Computed values

underdense amorphous InGaZnO$_4$ of density 5.53 g/cm³, O atom (bonded to 1 In and 2 Ga at 1.80 to 2.08 Å), defect-free, quenched sample 7 | DFT (r2SCAN) (remark: such values missed their lab check; a learned potential made the glass) | ¹⁷O quadrupolar coupling constant C_Q: 5.37 MHz | asymmetry η$_Q$ of the quadrupole coupling tensor: 0.19
amorphous phase of In-Ga-Zn-O with 2:1:1 cation stoichiometry, O atom (bonded to 3 In and 1 Ga; 3.50 Å from the defect) at an O vacancy (charge +2; the missing O was bonded to 2 In and 2 Zn; nearest metals Zn at 2.2 Å, Zn at 2.4 Å, In at 2.5 Å, In at 2.7 Å and Ga at 2.9 Å) | HSE06 on r²SCAN geometries (remark: such values missed their lab check; a learned potential made the glass; includes a lasting rearrangement of the glass) | ¹⁷O quadrupolar coupling constant C_Q: 2.44 MHz
amorphous phase of In-Ga-Zn-O with 1:3:2 cation stoichiometry, O atom (bonded to 2 Ga and 1 Zn; 2.99 Å from the defect) at an O vacancy holding one H (charge +1; as H on metal; the missing O was bonded to 1 Ga and 3 Zn; nearest metals Ga at 1.7 Å, Zn at 2.1 Å, Zn at 2.1 Å, Zn at 2.3 Å and Ga at 3.0 Å) | DFT (r2SCAN) (remark: such values missed their lab check; a learned potential made the glass) | ¹⁷O quadrupolar coupling constant C_Q: 5.56 MHz | asymmetry η$_Q$ of the quadrupole coupling tensor: 0.18
amorphous InGaO_x (In/Ga = 1/1), O atom (bonded to 1 In and 2 Ga; 2.51 Å from the defect) at an O vacancy (charge 0; the missing O was bonded to 2 In and 1 Ga; nearest metals In at 1.6 Å, In at 1.8 Å, Ga at 2.2 Å, Ga at 3.6 Å and Ga at 3.7 Å) | LAK on r²SCAN geometries (remark: such values missed their lab check; a learned potential made the glass) | ¹⁷O quadrupolar coupling constant C_Q: 4.59 MHz
amorphous phase of In-Ga-Zn-O with 5:1:3 cation stoichiometry, O atom (bonded to 1 In, 1 Ga and 1 Zn at 1.96 to 2.04 Å), defect-free, quenched sample 3 | LAK on r²SCAN geometries (remark: such values missed their lab check; a learned potential made the glass) | ¹⁷O quadrupolar coupling constant C_Q: 4.46 MHz
amorphous phase of In-Ga-Zn-O with 4:2:3 cation stoichiometry, O atom (bonded to 1 Ga and 3 Zn; 2.63 Å from the defect) at an O vacancy (charge 0; the missing O was bonded to 2 In and 2 Zn; nearest metals In at 1.7 Å, In at 2.2 Å, Zn at 2.2 Å, Zn at 2.6 Å and In at 3.4 Å) | HSE06 on r²SCAN geometries (remark: such values missed their lab check; a learned potential made the glass) | ¹⁷O quadrupolar coupling constant C_Q: 1.73 MHz
amorphous In-Ga-Zn oxide (In:Ga:Zn = 3:1:1), O atom (bonded to 2 In and 2 Ga; to 2 In and 1 Ga without the defect; 3.57 Å from the defect) at interstitial H (charge -1; as H on metal; nearest metals Ga at 1.7 Å, In at 1.8 Å, Zn at 2.7 Å, In at 3.2 Å and In at 3.3 Å) | HSE06 on r²SCAN geometries (remark: such values missed their lab check; a learned potential made the glass; usually not the lowest form at this charge) | ¹⁷O quadrupolar coupling constant C_Q: 2.71 MHz
amorphous In-Ga-Zn oxide (In:Ga:Zn = 1:3:6), O atom (bonded to 2 Ga and 1 Zn at 1.83 to 1.94 Å), defect-free, quenched sample 3 | DFT (r2SCAN) (remark: such values missed their lab check; a learned potential made the glass) | ¹⁷O quadrupolar coupling constant C_Q: 5.61 MHz | asymmetry η$_Q$ of the quadrupole coupling tensor: 0.72
amorphous In-Ga-Zn oxide (In:Ga:Zn = 3:1:2), O atom (bonded to 4 In; 2.83 Å from the defect) at an O vacancy holding one H (charge +1; as H on metal; the missing O was bonded to 4 In; nearest metals In at 2.1 Å, In at 2.3 Å, In at 2.3 Å, In at 2.5 Å and Ga at 3.5 Å) | LAK on r²SCAN geometries (remark: such values missed their lab check; a learned potential made the glass) | ¹⁷O quadrupolar coupling constant C_Q: -1.62 MHz
amorphous InZnO_x (In/Zn = 1/2), O atom (bonded to 1 In and 3 Zn; 3.70 Å from the defect) at interstitial H (charge +1; as a hydroxyl; nearest metals Zn at 2.4 Å, Zn at 2.6 Å, Zn at 2.6 Å, In at 2.7 Å and In at 2.8 Å) | DFT (r2SCAN) (remark: such values missed their lab check; a learned potential made the glass) | ¹⁷O quadrupolar coupling constant C_Q: 3.23 MHz | asymmetry η$_Q$ of the quadrupole coupling tensor: 0.41
amorphous InZnO_x (In/Zn = 2/1), O atom (bonded to 3 In and 1 Zn; 2.14 Å from the defect) at interstitial H (charge +1; as a hydroxyl; nearest metals Zn at 2.7 Å, In at 2.7 Å, In at 2.9 Å, Zn at 3.0 Å and In at 3.2 Å) | DFT (r2SCAN) (remark: such values missed their lab check; a learned potential made the glass) | ¹⁷O quadrupolar coupling constant C_Q: 3.76 MHz | asymmetry η$_Q$ of the quadrupole coupling tensor: 0.68
amorphous phase of In-Ga-Zn-O with 5:1:6 cation stoichiometry, O atom (bonded to 1 In, 1 Ga and 2 Zn; 3.92 Å from the defect) at an O vacancy (charge +2; the missing O was bonded to 2 In and 1 Zn; nearest metals Zn at 2.1 Å, In at 2.4 Å, In at 2.4 Å, Zn at 3.0 Å and In at 3.3 Å) | HSE06 on r²SCAN geometries (remark: such values missed their lab check; a learned potential made the glass; includes a lasting rearrangement of the glass; the sign means little, as η is near 1) | ¹⁷O quadrupolar coupling constant C_Q: -1.86 MHz
amorphous phase of In-Ga-Zn-O with 1:2:1 cation stoichiometry, O atom (bonded to 2 In, 1 Ga and 1 Zn; 3.16 Å from the defect) at interstitial H (charge -1; as H on metal; nearest metals Zn at 1.7 Å, Ga at 1.9 Å, Ga at 2.5 Å, Ga at 2.8 Å and Zn at 3.1 Å) | DFT (r2SCAN) (remark: such values missed their lab check; a learned potential made the glass; usually not the lowest form at this charge; includes a lasting rearrangement of the glass) | ¹⁷O quadrupolar coupling constant C_Q: 3.14 MHz | asymmetry η$_Q$ of the quadrupole coupling tensor: 0.80
amorphous InGaO_x (In/Ga = 3/1), O atom (bonded to 1 In and 2 Ga at 1.92 to 2.11 Å), defect-free, quenched sample 1 | HSE06 on r²SCAN geometries (remark: such values missed their lab check; a learned potential made the glass) | ¹⁷O quadrupolar coupling constant C_Q: 4.14 MHz
amorphous In-Zn oxide (In:Zn = 1:1), O atom (bonded to 2 In and 2 Zn; 3.35 Å from the defect) at interstitial H (charge -1; as a hydroxyl; nearest metals Zn at 2.5 Å, Zn at 2.5 Å, Zn at 2.6 Å, In at 2.6 Å and In at 2.6 Å) | DFT (r2SCAN) (remark: such values missed their lab check; a learned potential made the glass; metals trap two of the electrons, and in HSE06 such forms are almost never as stable as charge +1) | ¹⁷O quadrupolar coupling constant C_Q: 1.65 MHz | asymmetry η$_Q$ of the quadrupole coupling tensor: 0.75
amorphous In2O3, O atom (bonded to 4 In; 3.67 Å from the defect) at an O vacancy (charge +2; the missing O was bonded to 3 In; nearest metals In at 2.5 Å, In at 2.7 Å, In at 2.8 Å, In at 2.9 Å and In at 3.6 Å) | HSE06 on r²SCAN geometries (remark: such values missed their lab check; a learned potential made the glass) | ¹⁷O quadrupolar coupling constant C_Q: 1.63 MHz